HSE06 with spin-orbit coupling where it matters, averaged at 300 K, over all directions gives MgBeSn2P4 [I-4] a direction-averaged hole mass from HSE06 of 0.54 m_e. HSE06 with spin-orbit coupling where it matters, averaged at 300 K, over all directions gives zinc-blende boron phosphide a direction-averaged hole mass from HSE06 of 0.43 m_e. HSE06 with spin-orbit coupling where it matters, averaged at 300 K, over all directions gives Be<sub>2</sub>Sn<sub>2</sub>As<sub>3</sub>P [No. 5] a direction-averaged hole mass from HSE06 of 0.30 m_e. HSE06 with spin-orbit coupling where it matters, averaged at 300 K, over all directions gives zinc-blende gallium(III) arsenide a direction-averaged hole mass from HSE06 of 0.38 m_e. Experiment gives GaAs (F-43m) a hole mass of 0.5 m_e (zinc blende). HSE06 with spin-orbit coupling where it matters, averaged at 300 K, over all directions predicts that gamma-orthorhombic boron has a direction-averaged hole mass from HSE06 of 0.54 m_e. In experiments on B (β-rhombohedral, R-3m), the hole mass is 1.8 m_e. HSE06 with spin-orbit coupling where it matters, averaged at 300 K, over all directions gives Ag<sub>2</sub>ZnGeTe<sub>3</sub>Se [No. 8] a direction-averaged hole mass from HSE06 of 0.32 m_e. HSE06 with spin-orbit coupling where it matters, averaged at 300 K, over all directions gives InGaBr<sub>3</sub> [No. 14] a direction-averaged hole mass from HSE06 of 1.45 m_e. HSE06 with spin-orbit coupling where it matters, averaged at 300 K, over all directions predicts that Cd2ZnSe3 [Cc] (carriers: holes) has a direction-averaged hole mass from HSE06 of 0.70 m_e. HSE06 with spin-orbit coupling where it matters, averaged at 300 K, over all directions predicts that Tl<sub>2</sub>HgSnSe<sub>4</sub> [No. 121] has a direction-averaged hole mass from HSE06 of 0.60 m_e. HSE06 with spin-orbit coupling where it matters, averaged at 300 K, over all directions predicts that Pb<sub>2</sub>GeTeSe<sub>2</sub> [No. 156] has a direction-averaged hole mass from HSE06 of 0.23 m_e. HSE06 with spin-orbit coupling where it matters, averaged at 300 K, over all directions predicts that hexagonal antiperovskite Ba<sub>3</sub>SbN has a direction-averaged hole mass from HSE06 of 0.32 m_e. HSE06 with spin-orbit coupling where it matters, averaged at 300 K, over all directions gives Cu<sub>2</sub>ZnSnSeS<sub>3</sub> [No. 1] a direction-averaged hole mass from HSE06 of 0.71 m_e. HSE06 with spin-orbit coupling where it matters, averaged at 300 K, over all directions gives MgCd<sub>2</sub>Se<sub>2</sub>S [No. 36] a direction-averaged hole mass from HSE06 of 1.27 m_e. HSE06 with spin-orbit coupling where it matters, averaged at 300 K, over all directions gives Sc<sub>2</sub>TeSe<sub>2</sub> [No. 70] (carriers: holes) a direction-averaged hole mass from HSE06 of 0.30 m_e. HSE06 with spin-orbit coupling where it matters, averaged at 300 K, over all directions predicts that sulvanite-type copper vanadium telluride has a direction-averaged hole mass from HSE06 of 0.46 m_e. HSE06 with spin-orbit coupling where it matters, averaged at 300 K, over all directions predicts that ordered MgTe<sub>0.75</sub>S<sub>0.25</sub> [No. 215] has a direction-averaged hole mass from HSE06 of 1.03 m_e. HSE06 with spin-orbit coupling where it matters, averaged at 300 K, over all directions gives defect chalcopyrite Hg<sub>2</sub>SnSe<sub>4</sub> [No. 82] a direction-averaged hole mass from HSE06 of 0.62 m_e. HSE06 with spin-orbit coupling where it matters, averaged at 300 K, over all directions predicts that ST12 germanium has a direction-averaged hole mass from HSE06 of 0.29 m_e. Experimentally, Ge (Fd-3m) has a hole mass of 0.34 m_e (298 K, density-of-states). HSE06 with spin-orbit coupling where it matters, averaged at 300 K, over all directions predicts that ScNbN<sub>2</sub> [No. 194] has a direction-averaged hole mass from HSE06 of 0.09 m_e. HSE06 with spin-orbit coupling where it matters, averaged at 300 K, over all directions gives Ag<sub>2</sub>MgGeTe<sub>4</sub> [No. 82] (carriers: holes) a direction-averaged hole mass from HSE06 of 0.50 m_e. HSE06 with spin-orbit coupling where it matters, averaged at 300 K, over all directions gives CuHg<sub>2</sub>AlTe<sub>4</sub> [No. 31] a direction-averaged hole mass from HSE06 of 0.40 m_e. HSE06 with spin-orbit coupling where it matters, averaged at 300 K, over all directions gives ordered GeTe<sub>0.8</sub>S<sub>0.2</sub> [No. 44] a direction-averaged hole mass from HSE06 of 0.13 m_e. HSE06 with spin-orbit coupling where it matters, averaged at 300 K, over all directions predicts that LaCuOTe [P4/nmm] has a direction-averaged hole mass from HSE06 of 0.48 m_e. HSE06 with spin-orbit coupling where it matters, averaged at 300 K, over all directions predicts that ZnAlAsSe [Pmn21] has a direction-averaged hole mass from HSE06 of 0.48 m_e. HSE06 with spin-orbit coupling where it matters, averaged at 300 K, over all directions gives CdBeS<sub>2</sub> [No. 122] a direction-averaged hole mass from HSE06 of 0.85 m_e. HSE06 with spin-orbit coupling where it matters, averaged at 300 K, over all directions gives TlSe-type thallium indium ditelluride a direction-averaged hole mass from HSE06 of 0.40 m_e. HSE06 with spin-orbit coupling where it matters, averaged at 300 K, over all directions predicts that HgZn<sub>2</sub>S<sub>3</sub> [No. 9] has a direction-averaged hole mass from HSE06 of 0.83 m_e. HSE06 with spin-orbit coupling where it matters, averaged at 300 K, over all directions gives Ag2HgSiTe3Se [Cm] a direction-averaged hole mass from HSE06 of 0.30 m_e. HSE06 with spin-orbit coupling where it matters, averaged at 300 K, over all directions gives wurtzstannite copper cadmium germanium sulfide a direction-averaged hole mass from HSE06 of 0.96 m_e. HSE06 with spin-orbit coupling where it matters, averaged at 300 K, over all directions gives Ba<sub>2</sub>MgAsP [No. 36] a direction-averaged hole mass from HSE06 of 0.75 m_e. HSE06 with spin-orbit coupling where it matters, averaged at 300 K, over all directions gives HgZn3S4 [P-43m] a direction-averaged hole mass from HSE06 of 1.00 m_e. HSE06 with spin-orbit coupling where it matters, averaged at 300 K, over all directions gives MgHgZn2Se4 [I-42m] a direction-averaged hole mass from HSE06 of 0.74 m_e.